Simulation summary

clean (100) surface of TiN, reaction Mo(cht)(CO)3 → C10H7MoO3* + H* (by C-H scission, on the surface's metal atoms; Mo(cht)(CO)3 = tricarbonyl(cycloheptatriene)molybdenum) at a full inhibitor layer of butylphosphonic acid (bound by BuPO3H2 → PC4H10O3* + ½ H2; 5.6 per nm²), less one molecule per cell,, 1.78 nm² cell; r2SCAN+rVV10 (remark: not checked against measurements; from a constrained structure, not a true saddle; its electronic state is in doubt); Ea from the adsorbed state: 4.31 eV
dried a-SiO₂ with strained, exposed Si sites and 1.4 free OH/nm², reaction PH3 → PH2* + H* (with the H going to the surface's O, opening one of the surface's Si-O bonds), 1.45 nm² cell; r2SCAN+rVV10 (remark: this method missed its lab check on barriers; one patch of a glass that a learned potential made; the slab has a lower form); Ea from the adsorbed state: 0.98 eV; TS energy relative to separated reactants: 0.33 eV
amorphous HfO2 with 6.7 F per nm², ligand transfer F* + AlCl(CH3)2 → CH3* + AlFCl(CH3), which hands CH3 to a top Hf atom (originally bonded to 5 F and 1 O), 1.19 nm² cell; HSE06-D3(BJ)//r2SCAN+rVV10 (remark: r2SCAN+rVV10 missed its lab check on barriers; one patch of a glass that a learned potential made; the barrier may be largely the molecule's release from another site; the surface is metastable, as it has a lower form); intrinsic activation energy (relative to the adsorbed reactant): 1.02 eV; TS energy relative to separated reactants: -1.03 eV; barrier for the reverse step, starting from the adsorbed products: 0.40 eV; overall activation barrier including product desorption (maximum energy increase from any state to a subsequent one): 2.38 eV
Si(100)-(2×1), with one H on each dimer atom, reaction Si-H* + Hf(NEtMe)4 → Si-NEtMe* + HfH(NEtMe)3 (ligand's swap with surface hydrogen), 1.18 nm² cell; HSE06-D3(BJ)//r2SCAN+rVV10 (remark: not checked against measurements; crowded by its periodic images); activation barrier from the adsorbed state: 0.95 eV; transition state energy with respect to the isolated reactants: -0.06 eV; ΔE‡_rev (adsorbed products): 0.61 eV
amorphous Si₃N₄ with 4.3×10¹⁴ cm⁻² NH₂ and 4.3×10¹⁴ cm⁻² NH, reaction [C4H10N]H* + RuO4 → [C4H10N]ORuO2(OH)* at a full inhibitor layer of butylamine (bound by BuNH2 → C4H11N*; 1.7 per nm²), less one molecule per cell,, 1.16 nm² cell; optB88-vdW//r2SCAN+rVV10 (remark: not checked against measurements; a higher saddle may lie on the way; a lower path may exist; an unconfirmed saddle; its edge-sharing tetrahedra may be unusually reactive; one patch of a glass that a learned potential made; the adsorbed precursor is ionized, so this holds only at about one per cell; the slab has a lower form); Ea from the adsorbed state: 1.09 eV
amorphous Ta₂O₅ surface with an OH density of 4.7 nm⁻², reaction MoCl5 → MoCl4* + Cl* at a full inhibitor layer of aniline (bound by aniline + OH* → C6H6N* + H2O; 3.9 per nm²), 1.27 nm² cell; optB88-vdW//r2SCAN+rVV10 (remark: not checked against measurements; from a constrained structure, not a true saddle; its electronic state is in doubt; one patch of a glass that a learned potential made; the adsorbed precursor is ionized, so this holds only at about one per cell; the constraint may raise the top; the slab has a lower form); Ea from the adsorbed state: 2.30 eV
clean 2×1 Ge(001) with all top-layer sites occupied by silicon, reaction SiH3CH3(g) → SiH2CH3* + H* (dissociative adsorption) at the two atoms of one dimer (bare Si and bare Si), 2.56 nm² cell; RPBE//r2SCAN+rVV10 (remark: r2SCAN+rVV10 missed its lab check on barriers); activation barrier from the adsorbed state: 0.19 eV; transition state energy with respect to the isolated reactants: 0.28 eV; reverse barrier: 1.91 eV; maximum uphill energy along the reaction pathway, from any state to any later one: 0.28 eV
hydroxylated β-Ga2O3(010), with 5.8 terminal OH and 5.8 bridging OH per nm², reaction O-H* + SnMe(NMe2)3 → O-SnMe(NMe2)2* + HNMe2 (first ligand exchange), 1.37 nm² cell; RPBE//r2SCAN+rVV10 (remark: r2SCAN+rVV10 missed its lab check on barriers; a barrierless path may exist); activation barrier from the adsorbed state: 1.36 eV; transition state energy with respect to the isolated reactants: 1.57 eV; ΔE‡_rev (adsorbed products): 1.02 eV; effective energy barrier including the desorption step (largest climb from any state to any later state): 1.57 eV
hydroxylated monoclinic ZrO₂(-111) facet bearing 4.5 bridging OH groups per square nanometer, reaction BuSH → SBu* + H* (by S-H scission; BuSH = butanethiol), 1.33 nm² cell; optB88-vdW//r2SCAN+rVV10 (remark: r2SCAN+rVV10 missed its lab check on barriers; includes a rearrangement of the surface); Ea from the adsorbed state: 0.22 eV
4H-SiC(11-20) with H on all other sites, reaction H2(g) + Cl* → H* + HCl(g) (exchange with a surface group; the two bonds swap partners) at a surface Si atom, a neighbouring C bears H, 1.07 nm² cell; r2SCAN+rVV10 (remark: not checked against measurements); activation barrier from the adsorbed state: 2.28 eV; transition state energy with respect to the isolated reactants: 2.23 eV; ΔE‡_rev (adsorbed products): 1.40 eV
Co(0001) (clean surface), reaction Ru(C6H6)(chd) → Ru(chd)* + C6H6* (Ru(C6H6)(chd) = (benzene)(1,3-cyclohexadiene)ruthenium), 0.84 nm² cell; RPBE//r2SCAN+rVV10 (remark: r2SCAN+rVV10 missed its lab check on barriers; a higher saddle may lie on the way; crowded by its periodic images; the adsorbed molecule has a nearly broken bond; the saddle may be that of another motion); Ea from the adsorbed state: 0.49 eV
amorphous Al₂O₃ surface with an OH density of 7.2 nm⁻², reaction C2H3O2* + H2O → AcOH + OH* at a full inhibitor layer of acetic acid (bound by AcOH + OH* → C2H3O2* + H2O; 5.4 per nm²), 1.11 nm² cell; ωB97M-V//r2SCAN+rVV10 (remark: r2SCAN+rVV10 missed its lab check on layers' densities and losses; a higher saddle may lie on the way; one patch of a glass that a learned potential made; the slab has a lower form; the top comes before the co-reactant splits); Ea from the adsorbed state: 1.41 eV; TS energy relative to separated reactants: 0.45 eV
native oxide of tungsten, modeled as amorphous WO₃ with 4.1 OH per nm², reaction HfCpCl3 → Hf(C5H5)Cl2* + Cl* (HfCpCl3 = trichloro(cyclopentadienyl)hafnium), 1.46 nm² cell; optB88-vdW//r2SCAN+rVV10 (remark: r2SCAN+rVV10 missed its lab check on barriers; one patch of a glass that a learned potential made); Ea from the adsorbed state: 1.18 eV; TS energy relative to separated reactants: -0.11 eV
adsorbate-free AlN(10-10), etch step *AlBr + HBr(g) → *AlBr-Br + H (on 1 N) (HBr splitting its H-Br bond; once the site has reacted with 1 HBr), 0.93 nm² cell; rev-vdW-DF2//r2SCAN+rVV10 (remark: not checked against measurements; a barrierless path may exist); activation barrier (from an intermediate): 0.19 eV; barrier height relative to the separated reactants: -0.70 eV
biaxially strained (+3.0%) clean Si(001)-(2×1), reaction As (adatom) + Si (top layer) → As (top layer) + Si (adatom) (an adatom's exchange into the top layer), 2.51 nm² cell; rev-vdW-DF2//r2SCAN+rVV10 (remark: not checked against measurements; a bare dimer is flat rather than buckled in some state; a structure isn't fully relaxed; its electronic state is in doubt; on this stretched face a flat dimer may be lower); ΔE‡: 1.11 eV; reverse barrier: 1.33 eV
hydroxylated anatase TiO₂(001) with 4.7×10¹⁴ cm⁻² terminal OH groups, reaction O-H* + InMe3 → O-InMe2* + CH4 (first ligand exchange), 1.28 nm² cell; r2SCAN+rVV10 (remark: this method missed its lab check on barriers); activation barrier from the adsorbed state: 0.37 eV; transition state energy with respect to the isolated reactants: -0.60 eV
H-terminated Si(001)-(2×1) with one subsurface P atom directly below the reaction site, reaction H* + H* → H2(g) (recombinative desorption) at neighbouring atoms of two dimers in one row (Si-H and Si-H), 2.36 nm² cell; RPBE//r2SCAN+rVV10 (remark: r2SCAN+rVV10 missed its lab check on barriers); ΔE‡: 1.50 eV; ΔE‡_rev (adsorbed products): 0.55 eV
bare bixbyite In2O3(111), ligand transfer O* + NbF5 → O-NbF4* + F*, which hands F to a top In atom (originally bonded to 5 O), 1.78 nm² cell; r2SCAN+rVV10 (remark: not checked against measurements; a higher saddle may lie on the way); intrinsic activation energy (relative to the adsorbed reactant): 1.05 eV; TS energy relative to separated reactants: -1.51 eV; reverse barrier: 0.59 eV
2×1-reconstructed Ge(001), otherwise H-terminated, reaction PH2C(CH3)3(g) → PHC(CH3)3* + H* (dissociative adsorption) at the two atoms of one dimer (bare Ge and bare Ge), 2.56 nm² cell; r2SCAN+rVV10 (remark: this method missed its lab check on barriers); activation barrier from the adsorbed state: 0.81 eV; transition state energy with respect to the isolated reactants: -0.69 eV; reverse barrier: 1.23 eV
Mo(110) (clean surface), reaction MoO2Cl2 → MoOCl2* + O* at a full inhibitor layer of butylphosphonic acid (bound by BuPO3H2 → PC4H10O3* + ½ H2; 5.9 per nm²), 1.54 nm² cell; optB88-vdW//r2SCAN+rVV10 (remark: not checked against measurements; a structure isn't fully relaxed; from a constrained structure, not a true saddle; its electronic state is in doubt; the adsorbed precursor is ionized, so this holds only at about one per cell; the inhibitors move aside, over an unknown barrier); Ea from the adsorbed state: 5.64 eV
H:Ge(001)-2×1 with one Sn atom paired with the first atom in its dimer, reaction H* + H* → H2(g) (recombinative desorption) at neighbouring atoms of two dimers in one row (Ge-H and Ge-H), 2.56 nm² cell; HSE06-D3(BJ)//r2SCAN+rVV10 (remark: r2SCAN+rVV10 missed its lab check on barriers); ΔE‡: 1.75 eV; ΔE‡_rev (adsorbed products): 0.24 eV
bare W(110), reaction aniline → NHPh* + H* (by N-H scission), 1.13 nm² cell; RPBE//r2SCAN+rVV10 (remark: r2SCAN+rVV10 missed its lab check on barriers); Ea from the adsorbed state: 0.86 eV; TS energy relative to separated reactants: -0.48 eV
clean Si(001)-2×1, reaction Si2H6(g) → Si2H5* + H* (dissociative adsorption; Si2H5 goes to the Ga atom and H to the Si atom) at the two atoms of one dimer (bare Si and bare Ga), 2.36 nm² cell; HSE06-D3(BJ)//r2SCAN+rVV10 (remark: r2SCAN+rVV10 missed its lab check on barriers; its electronic state is in doubt; one fragment hasn't reached its own site); activation barrier from the adsorbed state: 0.50 eV; transition state energy with respect to the isolated reactants: -0.23 eV; maximum uphill energy along the reaction pathway, from any state to any later one: 0.50 eV
HfF₄(100), ligand transfer F* + SiCl2(CH3)2 → Cl* + SiFCl(CH3)2, which hands Cl to a top Hf atom (originally bonded to 6 F), 1.52 nm² cell; rev-vdW-DF2//r2SCAN+rVV10 (remark: r2SCAN+rVV10 missed its lab check on barriers); intrinsic activation energy (relative to the adsorbed reactant): 0.96 eV; TS energy relative to separated reactants: 0.23 eV; barrier for the reverse step, starting from the adsorbed products: 0.89 eV; overall activation barrier including product desorption (maximum energy increase from any state to a subsequent one): 0.96 eV
clean copper (111) surface, reaction B2H6 → H* + B2H5* (dissociative adsorption), 0.88 nm² cell; r2SCAN+rVV10 (remark: this method missed its lab check on barriers); activation barrier from the adsorbed state: 0.35 eV; transition state energy with respect to the isolated reactants: 0.08 eV; reverse barrier: 0.66 eV; maximum uphill energy along the reaction pathway, from any state to any later one: 0.35 eV
fluorine-passivated wurtzite ZnO(10-10) with 11.9 fluorine atoms per nm², ligand transfer F* + Al(CH3)3 → CH3* + AlF(CH3)2, which hands CH3 to a top Zn atom (originally bonded to 4 F and 1 O), 1.34 nm² cell; HSE06-D3(BJ)//r2SCAN+rVV10 (remark: r2SCAN+rVV10 missed its lab check on barriers; a higher saddle may lie on the way; a lower path may exist; the saddle may be that of another motion; the surface is metastable, as it has a lower form); intrinsic activation energy (relative to the adsorbed reactant): 0.05 eV; TS energy relative to separated reactants: -1.11 eV; barrier for the reverse step, starting from the adsorbed products: 0.88 eV; overall activation barrier including product desorption (maximum energy increase from any state to a subsequent one): 1.48 eV
non-crystalline HfSiO₄, reaction Hf-O + H2O → Hf-OH + H-O of one molecule with one Hf-O bond, at one 2.24 Å bond picked as typical, with the attacked Hf bonded to 6 O, and the leaving O to 1 Si and 2 Hf at angles of 104° and 127° to the bond; rev-vdW-DF2 on r2SCAN+rVV10 geometries (remark: barely checked against measurements; a learned potential made the glass; other bonds change too; probably about 0.2 eV too low, to judge by coupled cluster on molecules; the search is unsure in glasses with a metal; includes the molecule's move from another atom, where it may react more easily; the attacked bond doesn't fully break); activation barrier ΔE‡ referenced to the molecule's most stable precursor state at the bond: 1.17 eV